{"compound": "Mn2Fe3Ni2(100) surface", "space_group": "No. 12", "system": "9.9-Å-thick slab", "method": "r2SCAN", "remark": "not the ground state; doubtful: it includes the strain energy of another functional's geometry", "E_surf [J m⁻²]": 1.83}
{"compound": "Y4Ru4Ga", "space_group": "C2/m", "method": "mBEEF", "average DOS within approximately ±0.4 eV of the Fermi level [states/eV per atom]": 0.760}
{"compound": "ordered Sc0.8Ga0.2N(010) surface", "space_group": "No. 71", "system": "8.9-Å-thick slab", "method": "r2SCAN", "ionization energy [eV]": 3.96}
{"compound": "BaInP", "space_group": "No. 62", "method": "PBEsol", "bulk elastic modulus [GPa]": 43}
{"compound": "WMo3Se3Te5", "space_group": "P1", "system": "S substituting for Te (site 2 of 5), 1 in 10", "method": "RS-DDH", "calculated maximum gap around the Fermi energy [eV]": 0.943, "calculated energy separation between the highest filled and lowest empty states [eV]": 0.943}
{"compound": "CuHgInTe3", "space_group": "No. 8", "system": "neutral Cu-on-Te antisite defect (CuTe) (next to 1 Cu, 1 Hg and 2 In), 36-atom cell, chemical potentials of the pure elements", "method": "PBEsol", "remark": "doubtful", "ΔEf [eV]": 2.53}
{"compound": "pentlandite FeCo8S8", "system": "neutral Co-on-S antisite defect (CoS) (5-fold site), 34-atom cell, chemical potentials of the pure elements", "method": "PBEsol", "ΔEf [eV]": 5.21}
{"compound": "La3Sb", "space_group": "No. 221", "system": "neutral Sb interstitial (Sb_i), supercell size: 32 atoms", "method": "HSE06", "average DOS within approximately ±0.4 eV of the Fermi level [states/eV per atom]": 0.856}
{"compound": "Mo5Ag", "space_group": "No. 10", "method": "MACE-MPA-0 (machine-learned potential)", "bulk elastic modulus [GPa]": 229}
{"compound": "ordered Ga0.875Al0.125P", "space_group": "No. 160", "system": "neutral vacant P site (VP) (site 1 of 8), supercell size: 48 atoms", "method": "PBEsol", "remark": "doubtful: the moment doesn't fit the electron count, so bands are partly filled on this k-mesh", "calculated maximum gap around the Fermi energy [eV]": 0.370, "calculated energy separation between the highest filled and lowest empty states [eV]": 0.000}
{"compound": "RbKPdBr4", "space_group": "No. 47", "system": "substitutional Cl on the Br site (ClBr), 1 out of 16", "method": "rev-vdW-DF2", "remark": "doubtful: it includes the strain energy of another functional's geometry", "ΔE_sub [eV]": -0.22}
{"compound": "Ba2SnTe3", "space_group": "P-3m1", "method": "MACE-MPA-0 (machine-learned potential)", "bulk elastic modulus [GPa]": 31}
{"compound": "Pb4Sn2Te5Se", "space_group": "No. 12", "method": "WC", "remark": "doubtful: it includes the strain energy of another functional's geometry", "E_f [eV per atom]": -0.40}
{"compound": "ordered Sc3.5Ga1.5N", "space_group": "No. 65", "system": "neutral vacant Ga site (VGa) (next to 2 Ga and 10 Sc), supercell size: 24 atoms", "method": "r²SCAN+SOC", "average DOS within approximately ±0.4 eV of the Fermi level [states/eV per atom]": 0.567}
{"compound": "CdO", "system": "(110) film, about 11 Å thick, with Zn for the outermost Cd", "method": "HSE06", "electron affinity [eV]": 4.83}
{"compound": "Mn3Fe2Ge3", "space_group": "No. 193", "system": "substitutional Os on the Fe site (OsFe), 1 out of 8", "method": "r2SCAN", "a [angstrom]": 7.199, "unit-cell parameter c [angstrom]": 4.921, "doped-site bond distance d_avg, averaged over the 8 nearest neighbours [angstrom]": 2.554, "relative change in volume per atom [%]": 0.811}
{"compound": "GaVO4", "space_group": "No. 63", "system": "substitutional Ge on the Ga site (Ge_Ga), 1 out of 6", "method": "BEEF-vdW", "calculated maximum gap around the Fermi energy [eV]": 2.824, "calculated energy separation between the highest filled and lowest empty states [eV]": 0.044}
{"compound": "Sc4AuGa3", "space_group": "No. 123", "system": "neutral Au-on-Ga antisite defect (AuGa) (site 1 of 2), supercell size: 32 atoms", "method": "r2SCAN", "average outward movement of the atoms coordinating the defect site [angstrom]": 0.016, "largest host-atom relaxation distance [angstrom]": 0.098}
{"compound": "Ta3AlC2", "space_group": "P63/mmc", "system": "Mg substituting for Al, 1 in 8", "method": "r2SCAN", "a [angstrom]": 3.091, "unit-cell parameter c [angstrom]": 19.27, "doped-site bond distance d_avg, averaged over the 12 nearest neighbours [angstrom]": 2.999, "relative change in volume per atom [%]": 0.640}
{"compound": "InGa3Se3S", "system": "isolated sheet", "method": "LDA", "electron affinity [eV]": 4.47}
{"compound": "SrAl2H2(11-20) surface", "space_group": "No. 164", "system": "9.0-Å-thick slab", "method": "vdW-DF-C09", "electron work function [eV]": 3.32}
{"compound": "ordered Cd0.6Hg0.4Se", "space_group": "No. 8", "system": "neutral vacant Se site (VSe) (site 3 of 3), 30-atom cell, chemical potentials of the pure elements", "method": "HSE06", "ΔEf [eV]": 2.21}
{"compound": "BaNb7O9", "space_group": "No. 123", "system": "substitutional Na on the Nb site (NaNb) (site 1 of 3), 1 out of 14", "method": "r²SCAN+SOC", "average DOS within approximately ±0.4 eV of the Fermi level [states/eV per atom]": 0.205}
{"compound": "PtTe5(100) surface", "space_group": "No. 10", "system": "10.2-Å-thick slab", "method": "r²SCAN+SOC", "electron work function [eV]": 4.85}
{"compound": "ScHf5C6", "space_group": "No. 12", "method": "PET-OMat-S (machine-learned potential)", "remark": "without LO-TO splitting", "top zone-centre optical mode [cm-1]": 669}
{"compound": "Ni6Zn8Ga(0001) surface", "space_group": "No. 148", "system": "9.7-Å-thick slab", "method": "HSE06", "calculated Eg [eV]": 0.00}
{"compound": "BaAsF(100) surface", "space_group": "No. 63", "system": "8.9-Å-thick slab", "method": "r2SCAN", "remark": "doubtful", "average DOS within approximately ±0.2 eV of the Fermi level [states/eV per atom]": 0.241}
{"compound": "Ta2Nb4CN5", "space_group": "No. 25", "method": "r2SCAN", "average DOS within approximately ±0.4 eV of the Fermi level [states/eV per atom]": 0.295}
{"compound": "Cd5SSe3Te(11-20) surface", "space_group": "No. 160", "system": "4.3-Å-thick slab", "method": "r2SCAN", "electron affinity [eV]": 3.60}
{"compound": "Nb6MoRu", "space_group": "No. 139", "system": "substitutional Ir on the Ru site (IrRu), 1 out of 4", "method": "HSE06", "ΔE_sub [eV]": -0.62}
{"compound": "NaSr2TlCl6", "space_group": "No. 146", "system": "substitutional Zn on the Tl site (ZnTl), 1 out of 4", "method": "DD-r²SCANH", "calculated energy separation between the highest filled and lowest empty states [eV]": 3.603, "cell spin magnetic moment [μ_B]": 1, "largest local spin magnetic moment μ_spin [μ_B]": 0.410}
{"compound": "SrZnIn2Sn", "space_group": "No. 107", "method": "BEEF-vdW", "remark": "doubtful: it includes the strain energy of another functional's geometry", "E_f [eV per atom]": -0.27}